DFT results

According to SOGGA, TiIrCo [P6$_3$/mmc] has a DOS within ~0.4 eV of E$_F$ of 0.798 states/eV per atom.